DFT results

Formula; Space group; Theory; Remark; Result
rhombohedral RbAuICl; R3m, No. 160; SevenNet-0 (machine-learned potential); -; "G_VRH 0.77 GPa; E_Hill 2.21 GPa; isotropic Poisson ratio (VRH) 0.437; longitudinal wave velocity of the polycrystalline aggregate 1.389 km/s; speed of sound (shear waves, polycrystal) 0.465 km/s; elastic Debye temperature θ_D 42.25 K"
tetragonal Ta3W2Ru; P4/mmm, No. 123; HSE06; -; lowest ω_opt(Γ) (< 0 if imaginary) 78.56 cm⁻¹
tetragonal TiGeO4; I4_1/a, No. 88; PBEsol; -; highest Γ-point phonon frequency of the simulation cell 788.6 cm⁻¹
Ba6SrCa2Zn3; Cmm2; PBEsol; doubtful: it relaxed to a cell whose proportions differ from the given one's by over 8%; "DOS within ~0.4 eV of E_F 1.171 states/eV per atom; G_VRH 10.65 GPa; E_Hill 25.80 GPa; highest Γ-point phonon frequency of the simulation cell 142.2 cm⁻¹; energy relative to the composition-weighted average of Ba2SrZn and Ba2CaZn in their P4mm forms 1.537 meV atom⁻¹; isotropic Poisson ratio (VRH) 0.211"
rhombohedral NaLi2P; R3m, No. 160; M11; -; theoretical VBM–CBM gap 5.07 eV
Hg2Be4S3Se3; P3m1; r2SCAN; -; lowest ω_opt(Γ) (< 0 if imaginary) 24.07 cm⁻¹
tetragonal Zn5AuCu2; I4/mmm, No. 139; MACE-MPA-0 (machine-learned potential); -; "C44 43.51 GPa; isotropic Poisson ratio (VRH) 0.354; longitudinal wave velocity of the polycrystalline aggregate 3.892 km/s; speed of sound (shear waves, polycrystal) 1.849 km/s; elastic Debye temperature θ_D 255.6 K"
orthorhombic AgAuCuTaTe4; P222, No. 16; HSE06; -; average volume per atom 30.9 Å³/atom